MACE-MPA-0 (machine-learned potential) gives the neutral lithium interstitial (Li_i) in GeSnO4 (P2_1/c) (36 atoms per supercell, pure elements as reference) a defect formation enthalpy ΔH_f of -1.56 eV.